DFT results

When hexagonal LuPdZn (P-62m) is calculated with DFT (r2SCAN), the width of hyperbolic range is 0.00 eV and the mean interband ε2 from 800 to 2500 nm is 53. We ran DFT (r2SCAN) on orthorhombic Sr2Au3Ga4Si2 (Cmmm) and found that its width of hyperbolic range is 0.00 eV and its mean interband ε2 from 800 to 2500 nm is 31. We ran DFT (r2SCAN) on Y2Ni3ZnGa4 (P-4m2) and found that its width of hyperbolic range is 0.00 eV and its mean interband ε2 from 800 to 2500 nm is 34. When Sr2Rh3Ir (R-3m) is calculated with DFT (r2SCAN), the width of hyperbolic range is 0.00 eV and the mean interband ε2 from 800 to 2500 nm is 50. We ran DFT (r2SCAN) on monoclinic Sr2Pd2Sn (C2/c) and found that its width of hyperbolic range is 0.00 eV and its mean interband ε2 from 800 to 2500 nm is 26. When tetragonal Mg2Ir3PtSi4 (P-4m2) is calculated with DFT (r2SCAN), the width of hyperbolic range is 0.00 eV and the mean interband ε2 from 800 to 2500 nm is 38. When hexagonal Mg14AlSi (P-6m2) is calculated with DFT (r2SCAN), the width of hyperbolic range is 0.00 eV and the mean interband ε2 from 800 to 2500 nm is 82. When hexagonal ScAg4In (P6/mmm) is calculated with DFT (r2SCAN), the width of hyperbolic range is 0.00 eV and the mean interband ε2 from 800 to 2500 nm is 36. We ran DFT (r2SCAN) on monoclinic Sr2PtIn2 (C2/m) and found that its width of hyperbolic range is 0.00 eV and its mean interband ε2 from 800 to 2500 nm is 29. When tetragonal ScMg2In5 (I4/mmm) is calculated with DFT (r2SCAN), the width of hyperbolic range is 0.00 eV and the mean interband ε2 from 800 to 2500 nm is 56. When hexagonal Pt2BiTe (P-6m2) is calculated with DFT (r2SCAN), the width of hyperbolic range is 0.00 eV and the mean interband ε2 from 800 to 2500 nm is 63. When Mg3Rh3Ga (Cmmm) is calculated with DFT (r2SCAN), the width of hyperbolic range is 0.00 eV and the mean interband ε2 from 800 to 2500 nm is 22.